When a regular Si-N bond near the interface of nitrided SiO2 on 4H-SiC(11-20) (0.8 Å into the 4H-SiC from interface 1, total charge 0, reaction: among the atoms of Si-N + H2O, a step that breaks Si-O and O-H and forms Si-O, Si-O and N-H) is calculated with r2SCAN (remark: one path at one site in one model; a more direct path may be much lower; only H's modes are counted; not checked against measurements), the zero-point correction to the forward barrier (with hydrogen) is -0.136 eV, the zero-point correction to the forward barrier (with deuterium) is -0.096 eV, the zero-point correction to the reverse barrier (with hydrogen) is -0.126 eV, the zero-point correction to the reverse barrier (with deuterium) is -0.089 eV, the zero-point correction to the reaction energy (with hydrogen) is -0.009 eV and the zero-point correction to the reaction energy (with deuterium) is -0.007 eV. We ran r2SCAN on a Si₂Ge≡Si• centre near the interface of SiO2 on Si0.75Ge0.25(110) pseudomorphically strained to Si (0.8 Å into the Si0.75Ge0.25 from interface 2, total charge 0, reaction: Si• + H2 → Si-H + H) (remark: one path at one site in one model; the released atom ends up bonded, not free; only H's modes are counted; the same calculation in HSE06 missed its lab check) and found that its zero-point correction to the forward barrier (with hydrogen) is -0.099 eV, its zero-point correction to the forward barrier (with deuterium) is -0.070 eV, its zero-point correction to the reverse barrier (with hydrogen) is -0.144 eV, its zero-point correction to the reverse barrier (with deuterium) is -0.102 eV, its zero-point correction to the reaction energy (with hydrogen) is 0.045 eV and its zero-point correction to the reaction energy (with deuterium) is 0.032 eV. We ran r2SCAN on a threefold-coordinated Si atom with one dangling bond and three C neighbours, near the interface between Al2O3 and 4H-SiC(0001) (0.9 Å into the 4H-SiC from interface 1, the Si face, (0001), of 4H-SiC against Al2O3, total charge +1, reaction: Si-H + H on an anion → bare Si + H2) (remark: one path at one site in one model; the end was held apart, and is no minimum; the H2 is bound to the site; a doubtful saddle; no saddle lies above both ends; only H's modes are counted; the same calculation in HSE06 missed its lab check) and found that its zero-point correction to the forward barrier (with hydrogen) is -0.125 eV, its zero-point correction to the forward barrier (with deuterium) is -0.089 eV, its zero-point correction to the reverse barrier (with hydrogen) is 0.000 eV, its zero-point correction to the reverse barrier (with deuterium) is 0.000 eV, its zero-point correction to the reaction energy (with hydrogen) is -0.125 eV and its zero-point correction to the reaction energy (with deuterium) is -0.089 eV. We ran r2SCAN on the •Si≡Si3 defect near the Al2O3/Si(001) interface (0.9 Å into the Si from interface 1, the upper (001) face of Si against Al2O3, total charge +1, reaction: Si-H + H on an anion → bare Si + H2) (remark: one path at one site in one model; the end is hardly a minimum; only H's modes are counted; the same calculation in HSE06 missed its lab check) and found that its zero-point correction to the forward barrier (with hydrogen) is -0.150 eV, its zero-point correction to the forward barrier (with deuterium) is -0.106 eV, its zero-point correction to the reverse barrier (with hydrogen) is -0.009 eV, its zero-point correction to the reverse barrier (with deuterium) is -0.007 eV, its zero-point correction to the reaction energy (with hydrogen) is -0.140 eV and its zero-point correction to the reaction energy (with deuterium) is -0.099 eV. We ran r2SCAN on a Si dangling bond (backed by two N and one O) near the interface of Si4O5N2 on Si(001) (1.9 Å into the amorphous Si4O5N2 from interface 1, total charge +1, reaction: Si-H + H on an anion → bare Si + H2) (remark: one path at one site in one model; the bonds that change differ from those named; the reactants have a lower arrangement; only H's modes are counted; not checked against measurements) and found that its zero-point correction to the forward barrier (with hydrogen) is -0.194 eV, its zero-point correction to the forward barrier (with deuterium) is -0.137 eV, its zero-point correction to the reverse barrier (with hydrogen) is 0.038 eV, its zero-point correction to the reverse barrier (with deuterium) is 0.027 eV, its zero-point correction to the reaction energy (with hydrogen) is -0.232 eV and its zero-point correction to the reaction energy (with deuterium) is -0.164 eV. We ran r2SCAN on a regular O atom near the interface of amorphous Al2O3 on ZnO(11-20) (3.5 Å into the amorphous Al2O3 from interface 2, total charge +1, reaction: O-H → H on another O, sought towards the channel's middle) (remark: one path at one site in one model; the bonds that change differ from those named; only H's modes are counted; not checked against measurements) and found that its zero-point correction to the forward barrier (with hydrogen) is -0.143 eV, its zero-point correction to the forward barrier (with deuterium) is -0.101 eV, its zero-point correction to the reverse barrier (with hydrogen) is -0.097 eV, its zero-point correction to the reverse barrier (with deuterium) is -0.068 eV, its zero-point correction to the reaction energy (with hydrogen) is -0.046 eV and its zero-point correction to the reaction energy (with deuterium) is -0.033 eV. We ran r2SCAN on a regular O atom near the interface of amorphous Al2O3 on amorphous InGaZnO4 (6.6 Å into the amorphous InGaZnO4 from interface 2, total charge +1, reaction: O-H → H on another O, sought towards the channel's middle) (remark: one path at one site in one model; may include a change elsewhere in the stack; the products have a lower arrangement; only H's modes are counted; not checked against measurements) and found that its zero-point correction to the forward barrier (with hydrogen) is -0.139 eV, its zero-point correction to the forward barrier (with deuterium) is -0.098 eV, its zero-point correction to the reverse barrier (with hydrogen) is -0.124 eV, its zero-point correction to the reverse barrier (with deuterium) is -0.088 eV, its zero-point correction to the reaction energy (with hydrogen) is -0.015 eV and its zero-point correction to the reaction energy (with deuterium) is -0.011 eV. We ran r2SCAN on a silicon dangling bond with two O back-bonds and one Si back-bond near the SiO2/Si(001) interface (model no. 2) (0.9 Å into the amorphous SiO2 from interface 1, total charge 0, reaction: Si• + NH3 → Si-NH2 + H) (remark: one path at one site in one model; the bonds that change differ from those named; the released atom ends up bonded, not free; the products have a lower arrangement; only H's modes are counted; not checked against measurements) and found that its zero-point correction to the forward barrier (with hydrogen) is -0.229 eV, its zero-point correction to the forward barrier (with deuterium) is -0.162 eV, its zero-point correction to the reverse barrier (with hydrogen) is -0.105 eV, its zero-point correction to the reverse barrier (with deuterium) is -0.075 eV, its zero-point correction to the reaction energy (with hydrogen) is -0.124 eV and its zero-point correction to the reaction energy (with deuterium) is -0.088 eV. When defect-free O site near the all-amorphous interface of HfO2 on In2O3 (4.2 Å into the amorphous In2O3 from interface 2, total charge +1, reaction: O-H → H on another O, sought towards the channel's middle) is calculated with r2SCAN (remark: one path at one site in one model; an end point may not be fully relaxed; may include a change elsewhere in the stack; the path dips below its end; the reactants have a lower arrangement; only H's modes are counted; not checked against measurements), the zero-point correction to the forward barrier (with hydrogen) is -0.136 eV, the zero-point correction to the forward barrier (with deuterium) is -0.097 eV, the zero-point correction to the reverse barrier (with hydrogen) is -0.139 eV, the zero-point correction to the reverse barrier (with deuterium) is -0.098 eV, the zero-point correction to the reaction energy (with hydrogen) is 0.003 eV and the zero-point correction to the reaction energy (with deuterium) is 0.002 eV. We ran r2SCAN on a Ge dangling bond (backed by three Ge) near the interface of Al2O3 on Ge(001) (0.7 Å into the Ge from interface 1, the upper (001) face of Ge against Al2O3, total charge +1, reaction: among the atoms of Ge-H + H in a bond of the channel, a step that breaks Ge-Ge, Ge-H, Ge-O and Ge-H and forms Ge-Ge, Ge-O and O-H) (remark: one path at one site in one model; a more direct path may be much lower; the start is hardly a minimum; more than one step, with one saddle converged; only H's modes are counted, with one too many at the saddle; not checked against measurements) and found that its zero-point correction to the forward barrier (with hydrogen) is -0.015 eV, its zero-point correction to the forward barrier (with deuterium) is -0.011 eV, its zero-point correction to the reverse barrier (with hydrogen) is -0.131 eV, its zero-point correction to the reverse barrier (with deuterium) is -0.093 eV, its zero-point correction to the reaction energy (with hydrogen) is 0.116 eV and its zero-point correction to the reaction energy (with deuterium) is 0.082 eV. We ran r2SCAN on a regular O atom near the interface of amorphous Al2O3 on amorphous InGa3Zn2O8 (0.4 Å into the amorphous Al2O3 from interface 2, total charge +1, reaction: O-H → H on another O, sought towards the channel's middle) (remark: one path at one site in one model; the start is hardly a minimum; only H's modes are counted, with one too many at the saddle; not checked against measurements) and found that its zero-point correction to the forward barrier (with hydrogen) is -0.051 eV, its zero-point correction to the forward barrier (with deuterium) is -0.036 eV, its zero-point correction to the reverse barrier (with hydrogen) is -0.094 eV, its zero-point correction to the reverse barrier (with deuterium) is -0.066 eV, its zero-point correction to the reaction energy (with hydrogen) is 0.042 eV and its zero-point correction to the reaction energy (with deuterium) is 0.030 eV. When defect-free O site near the all-amorphous interface of Al2O3 on InGaZn4O7 (2.1 Å into the amorphous Al2O3 from interface 2, total charge +1, reaction: O-H → H on another O, sought towards the channel's middle) is calculated with r2SCAN (remark: one path at one site in one model; the products have a lower arrangement; only H's modes are counted; not checked against measurements), the zero-point correction to the forward barrier (with hydrogen) is -0.132 eV, the zero-point correction to the forward barrier (with deuterium) is -0.093 eV, the zero-point correction to the reverse barrier (with hydrogen) is -0.138 eV, the zero-point correction to the reverse barrier (with deuterium) is -0.098 eV, the zero-point correction to the reaction energy (with hydrogen) is 0.007 eV and the zero-point correction to the reaction energy (with deuterium) is 0.005 eV. When V_O near the interface of HfO2/SiO2 on Si0.75Ge0.25(001) pseudomorphically strained to Si (0.3 Å into the Si0.75Ge0.25 from interface 1, the upper (001) face of Si0.75Ge0.25 against SiO2, total charge 0, reaction: among the atoms of Si-Si + HCl, a step that breaks Si-Si and O-H and forms Si-H and Si-H) is calculated with r2SCAN (remark: one path at one site in one model; a more direct path may be much lower; only H's modes are counted; not checked against measurements), the zero-point correction to the forward barrier (with hydrogen) is -0.146 eV, the zero-point correction to the forward barrier (with deuterium) is -0.103 eV, the zero-point correction to the reverse barrier (with hydrogen) is -0.061 eV, the zero-point correction to the reverse barrier (with deuterium) is -0.043 eV, the zero-point correction to the reaction energy (with hydrogen) is -0.085 eV and the zero-point correction to the reaction energy (with deuterium) is -0.060 eV. We ran r2SCAN on oxygen vacancy near the a-HfO2/a-InGaZnO4 interface (5.7 Å into the amorphous HfO2 from interface 1, total charge +1, reaction: H in the O vacancy → the vacancy + H on a nearby anion) (remark: one path at one site in one model; an end point may not be fully relaxed; may include a change elsewhere in the stack; only H's modes are counted; not checked against measurements) and found that its zero-point correction to the forward barrier (with hydrogen) is -0.076 eV, its zero-point correction to the forward barrier (with deuterium) is -0.054 eV, its zero-point correction to the reverse barrier (with hydrogen) is -0.193 eV, its zero-point correction to the reverse barrier (with deuterium) is -0.137 eV, its zero-point correction to the reaction energy (with hydrogen) is 0.118 eV and its zero-point correction to the reaction energy (with deuterium) is 0.083 eV. When oxygen vacancy near the a-HfO2/a-InGaZn4O7 interface (2.9 Å into the amorphous InGaZn4O7 from interface 2, total charge 0, reaction: the O vacancy + H2 → 2 H on its cations) is calculated with r2SCAN (remark: one path at one site in one model; the reactants have a lower arrangement; only H's modes are counted; not checked against measurements), the zero-point correction to the forward barrier (with hydrogen) is -0.114 eV, the zero-point correction to the forward barrier (with deuterium) is -0.081 eV, the zero-point correction to the reverse barrier (with hydrogen) is -0.067 eV, the zero-point correction to the reverse barrier (with deuterium) is -0.047 eV, the zero-point correction to the reaction energy (with hydrogen) is -0.047 eV and the zero-point correction to the reaction energy (with deuterium) is -0.033 eV. When V_O near the interface of amorphous SiO2 deposited on monolayer MoS2 (2.5 Å into the amorphous SiO2 from interface 1, total charge 0, reaction: Si-Si + H2O → Si-OH + H-Si) is calculated with r2SCAN+rVV10 (remark: one path at one site in one model; the reactants have a lower arrangement; only H's modes are counted; not checked against measurements), the zero-point correction to the forward barrier (with hydrogen) is -0.129 eV, the zero-point correction to the forward barrier (with deuterium) is -0.091 eV, the zero-point correction to the reverse barrier (with hydrogen) is -0.056 eV, the zero-point correction to the reverse barrier (with deuterium) is -0.039 eV, the zero-point correction to the reaction energy (with hydrogen) is -0.074 eV and the zero-point correction to the reaction energy (with deuterium) is -0.052 eV.